crystal  case  theory  remark  adsorption energy difference from the bare surface (positive if weaker) [eV]
MoOCl4 adsorbed on silicon-terminated Mo3Si(110) after deposition of 8.9 at./nm² of silicon  A = 1.35 nm²  RPBE//rev-vdW-DF2  the same calculation in rev-vdW-DF2 missed its lab check on clean surfaces; an adsorbed state may be short-lived; it may split as it lands; it binds differently on the clean surface  0.91
Al(N(CH3)2)3 adsorbed on Al/Ni-terminated NiAl(110) precovered with 3.0 (Cp) per nm²  A = 1.64 nm²  r²SCAN+rVV10//rev-vdW-DF2  the same calculation in rev-vdW-DF2 missed its lab check on clean surfaces; it binds differently on the clean surface  1.86
SiH4 on NiSi(111) with mixed Ni/Si termination and an iPr-amd precoverage of 1.3 per nm²  1.54 nm² cell, iPr-amd: N,N'-diisopropylacetamidinate  RPBE//rev-vdW-DF2  the same calculation in rev-vdW-DF2 missed its lab check on clean surfaces; an adsorbed state may be short-lived; the clean surface's cell may differ in width  0.03
CH3CH2O_ad on the rhodium (111) facet already bearing Cp ligands at a surface density of 1.9 nm⁻²  A = 1.57 nm²  r²SCAN+rVV10//rev-vdW-DF2  the same calculation in rev-vdW-DF2 missed its lab check on clean surfaces; the slab's lower magnetic state isn't used; the clean surface's cell may differ in width  0.19